Calculated properties

* OH-covered wurtzite ZnO(0001) with 5.6 bridging OH groups per nm², reaction O-ZnEt* + O3 → O-Zn(OOOEt)* (oxidant's insertion; following O-H* + ZnEt2 → O-ZnEt* + C2H6; the grafted Zn is bonded to one O and one OH of the surface), surface supercell of 1.08 nm²: r2SCAN+rVV10 (remark: an electron probably moves on adsorption; its electronic state is in doubt; the polar slab has an unscreened field; the surface has already gained unpaired spins) ZPE(TS) − ZPE(adsorbed state) -0.05 eV, ΔE_ZPE of adsorption, prior to reaction 0.03 eV
* Si(100)-2×1 saturated with coadsorbed NH₂ and H (one pair per dimer, all NH₂ on one side of the row), reaction N-H* + SiH(NMe2)3 → N-SiH(NMe2)2* + HNMe2 (first ligand exchange), simulation cell of area 1.18 nm²: r2SCAN+rVV10 ZPE contribution to E_a (from the adsorbed state) -0.05 eV, change in zero-point energy from the separated reactants to the transition state -0.06 eV, ΔE_ZPE for reactant adsorption before reaction -0.01 eV, zero-point energy correction to the reaction energy (separated reactants to separated products) 0.00 eV
* hydroxylated α-Al2O3(0001), with 15.3 bridging OH per nm², reaction O-AlMe2* + O3 → O-AlMe(OOOMe)* (oxidant's insertion; following O-H* + AlMe3 → O-AlMe2* + CH4; the grafted Al is bonded to one O and one OH of the surface), 1.37 nm² cell: r2SCAN+rVV10 (remark: its electronic state is in doubt; the surface has already gained unpaired spins) ZPE(TS) − ZPE(adsorbed state) 0.01 eV, ΔE_ZPE of adsorption, prior to reaction 0.00 eV
* α-AlF₃(01-12) with an added AlF₃ monomer, ligand transfer F* + Si(CH3)4 → CH3* + SiF(CH3)3, which hands CH3 to the added Al atom (originally bonded to 5 F), cell area 1.92 nm²: r2SCAN+rVV10 ΔE_ZPE for the barrier measured from the adsorbed state -0.05 eV, ZPVE correction to the saddle-point energy relative to isolated reactants -0.05 eV, zero-point vibrational energy correction to the adsorption energy before reaction 0 eV